Computed values

indium monophosphide, Sb at the In position | HSE06 | shortest Sb–P separation, defect charge +1: 2.57 Å | off-centre displacement of the Sb atom at charge +1: 0.08 Å | shortest Sb–P separation, defect charge 0: 2.60 Å | off-centre displacement of the Sb atom at charge 0: 0.40 Å